Computed values

1. Si-doped t-ZrO2 (P42/nmc, 6.25% Si on cation sites), stress-free, one quasi-random Zr30Si2O64 cell: r2SCAN+rVV10 average transverse effective charge Z*T of Si 3.87 e, average transverse effective charge Z*T of Zr 5.40 e, average transverse effective charge Z*T of O -2.65 e
2. Si-Sn co-doped m-HfO2 (P21/c), 3.12 cat% Si and 3.12 cat% Sn, stress-free, one quasi-random Hf30SiSnO64 cell: r2SCAN+rVV10 average transverse effective charge Z*T of Si 4.32 e, average transverse effective charge Z*T of Hf 5.11 e, average transverse effective charge Z*T of Sn 4.49 e, average transverse effective charge Z*T of O -2.53 e
3. monoclinic Hf0.5Zr0.5O2 (P21/c) alloyed with Si at 6.25% of the metal sites, clamped to the polar phase's (111) plane at +1% biaxial strain, in its own lowest orientation, one quasi-random Hf15Zr15Si2O64 cell: r2SCAN+rVV10 (remark: the monoclinic phase is strongly distorted) average transverse effective charge Z*T of Si 4.13 e, average transverse effective charge Z*T of Hf 5.23 e, average transverse effective charge Z*T of Zr 5.31 e, average transverse effective charge Z*T of O -2.60 e
4. polar Pca2₁ phase of HfO2 with 6.25 cat.% Si, (111) film at +1% biaxial strain, one quasi-random Hf30Si2O64 cell: r2SCAN+rVV10 average transverse effective charge Z*T of Si 4.37 e, average transverse effective charge Z*T of Hf 5.18 e, average transverse effective charge Z*T of O -2.57 e
5. monoclinic HfO2 (P21/c) alloyed with Si at 12.5% of the metal sites, stress-free, one quasi-random Hf28Si4O64 cell: r2SCAN+rVV10 (remark: the monoclinic phase is strongly distorted) average transverse effective charge Z*T of Si 3.96 e, average transverse effective charge Z*T of Hf 5.11 e, average transverse effective charge Z*T of O -2.48 e
6. polar Pca2₁ phase of ZrO2 with 6.25 cat.% Si, (001) film at -3% biaxial strain, one quasi-random Zr30Si2O64 cell: r2SCAN+rVV10 average transverse effective charge Z*T of Si 4.07 e, average transverse effective charge Z*T of Zr 5.36 e, average transverse effective charge Z*T of O -2.64 e
7. tetragonal (P42/nmc) HfO2 doped with Si on 6.25% of the cation sites, plus uncompensated vacancies on 1.56% of the O sites, stress-free, one quasi-random Hf30Si2O63 cell: r2SCAN+rVV10 (remark: the tetragonal cell is distorted, and is tetragonal only on average) average transverse effective charge Z*T of Si 3.87 e, average transverse effective charge Z*T of Hf 5.16 e, average transverse effective charge Z*T of O -2.58 e
8. monoclinic HfO2 (P21/c) alloyed with Si at 6.25% of the metal sites, stress-free, one quasi-random Hf30Si2O64 cell: r2SCAN+rVV10 average transverse effective charge Z*T of Si 4.08 e, average transverse effective charge Z*T of Hf 5.11 e, average transverse effective charge Z*T of O -2.52 e